Crystal & Symmetry & System & Method & Result \\
\hline
orthorhombic AlInMn & Pmmm & - & PBEsol+DMFT & maximum long-time d-shell magnetic moment in the paramagnetic phase 1.786 μ_B; largest instantaneous d-shell moment m_inst 2.543 μ_B; quasiparticle mass enhancement 4.078 \\
tetragonal Al₃Ru₄W & P4/mmm & - & PBEsol+DMFT & maximum long-time d-shell magnetic moment in the paramagnetic phase 0.000 μ_B; largest instantaneous d-shell moment m_inst 1.420 μ_B; quasiparticle mass enhancement 1.091 \\
tetragonal Mn₂BaGe₂ & I4/mmm & - & PBEsol+DMFT & maximum long-time d-shell magnetic moment in the paramagnetic phase 2.486 μ_B; largest instantaneous d-shell moment m_inst 2.962 μ_B \\
cubic InRh₂Mg & Fm3̄m & - & PBEsol+DMFT & maximum long-time d-shell magnetic moment in the paramagnetic phase 0.042 μ_B; largest instantaneous d-shell moment m_inst 1.087 μ_B; quasiparticle mass enhancement 1.140 \\
MoIr4Al5 & P4/mmm & - & PBEsol+DMFT & maximum long-time d-shell magnetic moment in the paramagnetic phase 0.466 μ_B; largest instantaneous d-shell moment m_inst 1.800 μ_B; quasiparticle mass enhancement 1.298 \\
orthorhombic NiSbO₂ & C222₁ & +1% axial strain in the [100] direction & PBEsol+DMFT & maximum long-time d-shell magnetic moment in the paramagnetic phase 0.920 μ_B; largest instantaneous d-shell moment m_inst 1.047 μ_B \\
tetragonal Ni₂MoZrGe₄ & P4mm & - & PBEsol+DMFT & maximum long-time d-shell magnetic moment in the paramagnetic phase 0.137 μ_B; largest instantaneous d-shell moment m_inst 1.756 μ_B; quasiparticle mass enhancement 1.280 \\
tetragonal Ni₂TaGe₃ & P4/mmm & - & PBEsol+DMFT & maximum long-time d-shell magnetic moment in the paramagnetic phase 0.038 μ_B; largest instantaneous d-shell moment m_inst 0.964 μ_B; quasiparticle mass enhancement 1.102 \\
monoclinic gallium vanadate (GaVO₄) & P2/c & constrained to the GaTaO₄ lattice & PBEsol+DMFT & maximum long-time d-shell magnetic moment in the paramagnetic phase 0.014 μ_B; largest instantaneous d-shell moment m_inst 1.452 μ_B \\
orthorhombic PdK₂Se₂ & Immm & - & PBEsol+DMFT & maximum long-time d-shell magnetic moment in the paramagnetic phase 0.012 μ_B; largest instantaneous d-shell moment m_inst 0.737 μ_B \\
monoclinic InAuPd₄ & C2/m & - & PBEsol+DMFT & maximum long-time d-shell magnetic moment in the paramagnetic phase 0.019 μ_B; largest instantaneous d-shell moment m_inst 0.658 μ_B; quasiparticle mass enhancement 1.043 \\
trigonal NbZrHfTe₆ & P3m1 & - & PBEsol+DMFT & maximum long-time d-shell magnetic moment in the paramagnetic phase 0.321 μ_B; largest instantaneous d-shell moment m_inst 1.804 μ_B; quasiparticle mass enhancement 1.150 \\